Computed values

DFT-PBEsol gives Ge23Se in P1, #1 (dopants far apart) (remark: doubtful: the cells may differ in a second way, such as a distortion that only some of them made, so their differences needn't come from the stated change) a pairwise interaction energy ΔE_int (positive = repulsive) of -0.244 eV.
SG4 gives Sc4Nb6Ge5As in Amm2 (far pair) (remark: doubtful: it includes the strain energy of another functional's geometry) a pairwise interaction energy ΔE_int (positive = repulsive) of 0.008 eV.
MACE-MPA-0 (machine-learned potential) predicts that Sn7BeMn4 in Cm, #8 (near pair) has a pairwise interaction energy ΔE_int (positive = repulsive) of 0.008 eV.
rev-vdW-DF2 predicts that Pd25Zn2Ta9 in Cm, #8 (near pair) (remark: doubtful: it includes the strain energy of another functional's geometry) has a pairwise interaction energy ΔE_int (positive = repulsive) of 0.455 eV.
DFT-HSE06 predicts that Pd11SiIn4 in Immm, #71 (pair arrangement: intermediate) (remark: doubtful: it includes the strain energy of another functional's geometry) has a pairwise interaction energy ΔE_int (positive = repulsive) of -0.607 eV.
DFT-r2SCAN predicts that V6Ni6O19Cl2 in P1, #1 (pair arrangement: intermediate) (remark: doubtful: the cells may differ in a second way, such as a distortion that only some of them made, so their differences needn't come from the stated change) has a pairwise interaction energy ΔE_int (positive = repulsive) of -0.742 eV.
r2SCAN+rVV10 predicts that Cd2Sc25N27 in Immm, #71 (near pair) (remark: doubtful: it includes the strain energy of another functional's geometry) has a pairwise interaction energy ΔE_int (positive = repulsive) of 0.071 eV.
r2SCAN+D4+SOC gives Ga2In6P2As5Te in Cm, #8 (near pair) (remark: doubtful: it includes the strain energy of another functional's geometry) a pairwise interaction energy ΔE_int (positive = repulsive) of 0.312 eV.